First-principles data

* B3Li3O12Te2 [No. 230], neutral vacant O site (Va_O), O-rich: r2SCAN meta-GGA energy of formation 2.18 eV
* Ag3Hg4Sc [No. 229], (211)-oriented surface: r2SCAN meta-GGA E_vac − E_F 4.08 eV
* Cu2Li2SeSiTe3 [No. 62]: r2SCAN meta-GGA density 4.93 g cm⁻³, energy above the lowest-energy combination of other phases 54 meV per atom, cohesive energy E_c 3.29 eV per atom
* Cm3TaO7 [No. 20]: r2SCAN meta-GGA K_0 140 GPa
* Co2SiO4 (cobalt(II) orthosilicate) [No. 227]: r2SCAN+U (remark: the magnetic order is undecided) net magnetic moment μ 0.86 Bohr magnetons per atom
* CsO8Ti4 [No. 12]: r2SCAN meta-GGA heat of formation -3.18 eV per atom
* RhSn [P6/mmm], (11-21) surface: r2SCAN meta-GGA specific surface energy 1.41 J/m^2
* NaRu2Si2Sr2 [No. 139]: r2SCAN meta-GGA density 4.17 g cm⁻³, energy above the lowest-energy combination of other phases -7 meV per atom, cohesive energy E_c 4.36 eV per atom, density of states at the Fermi level 0.59 per eV per atom
* Ga2SiO5 [Pnnm]: HSE06 hybrid DFT heat of formation -2.23 eV per atom
* CuO3Sc [No. 62]: r2SCAN meta-GGA energy above the lowest-energy combination of other phases 55 meV per atom
* Se7S2 [C2]: r2SCAN+rVV10 atomic volume 26.3 Å³/atom
* CaHf2MgO6 [No. 137]: HSE06 hybrid DFT calculated energy gap 6.12 eV
* TiRu2OsAl2 [P-3m1], (11-20) surface: RPBE (remark: on (11−20), next to Os and Ti) DFT-RPBE N2 dissociation barrier relative to the adsorbed molecule 0.90 eV, DFT-RPBE transition state energy for dissociative chemisorption of N2 0.01 eV
* B2GeMo2 [No. 119]: r2SCAN meta-GGA density 8.45 g cm⁻³, energy above the lowest-energy combination of other phases 193 meV per atom, cohesive energy E_c 5.73 eV per atom, density of states at the Fermi level 0.40 per eV per atom
* Nd6IrTe5 [C2/m]: r2SCAN+rVV10 (remark: 4f moments left out; the magnetic order is undecided) net magnetic moment μ 0.08 Bohr magnetons per atom
* Al4B12Co26LiNi14Pr [No. 160]: r2SCAN meta-GGA energy above the lowest-energy combination of other phases 42 meV per atom, density of states at the Fermi level 0.61 per eV per atom